ωB97X-D3(BJ) run on the transition state of the gas-phase reaction MoH2Cp2 + Si(OH)(CH3)(OSiH3)2 → MoH(OSi(CH3)(OSiH3)2)Cp2 + H2, singlet path; second reactant: a molecular model of a silanol beside a methyl; surface modeled: a low-k organosilicate finished: interatomic distance of the nascent H-H bond = 0.80 Å, Mayer BO (H-H, forming) = 0.76
ωB97X-D3(BJ) run on the transition state of the gas-phase protolysis TaH3Cp2 + CH3SH → TaH2(CH3S)Cp2 + H2, singlet path finished: interatomic distance of the nascent H-H bond = 0.89 Å, Mayer BO (H-H, forming) = 0.47